DFT (r2SCAN) predicts that Sc2ZrZn in P4mm has a plasma frequency of 1.82 eV, a root-mean-square Fermi velocity of 1.79 ×10⁵ m/s, an electrical resistivity times electron MFP of 32.0 ×10⁻¹⁶ Ω m², a lowest free-carrier plasma energy of 0.72 eV, a maximum plasma frequency of 2.17 eV and a product of resistivity and electron mean free path along the most favourable axis of 23.2 ×10⁻¹⁶ Ω m².

DFT (r2SCAN) gives Co2NiRh in I-4m2 a net magnetization of 1.4 Bohr magnetons per atom.